According to ωB97X-D3(BJ), gaseous (CF3)2C=CH2 (name: hexafluoroisobutene) has a ZPVE of 1.721 eV.
According to ωB97X-D3(BJ), gaseous BOF⁻ (doublet, anion of: fluorooxoboron) (remark: the ion is at best metastable) has a ZPVE of 0.185 eV.
According to ωB97X-D3(BJ), gaseous WCl5(NEtMe) (name: pentachloro(ethylmethylamido)tungsten) has a ZPVE of 3.244 eV.
According to ωB97X-D3(BJ), gaseous InCl2(OH2) (name: aquadichloroindium) has a ZPVE of 0.730 eV, a harmonic frequency of the softest vibrational mode of 82 cm⁻¹ and a highest harmonic vibrational frequency of 3866 cm⁻¹.
According to ωB97X-D3(BJ), gaseous Ga(O)H⁺ (doublet, cation of: hydridooxogallium) has a ZPVE of 0.243 eV.
At the ωB97X-D3(BJ) level, gaseous SO2Cl2⁺ (doublet, cation of: sulfuryl chloride) shows a ZPVE of 0.282 eV, a harmonic frequency of the softest vibrational mode of 159 cm⁻¹ and a highest harmonic vibrational frequency of 1194 cm⁻¹.
At the ωB97X-D3(BJ) level, gaseous SnMe3(tBu)⁺ (doublet, cation of: (tert-butyl)trimethyltin) shows a ZPVE of 6.247 eV.
At the ωB97X-D3(BJ) level, gaseous MoCp2⁻ (doublet, anion of: bis(cyclopentadienyl)molybdenum) shows a ZPVE of 4.482 eV.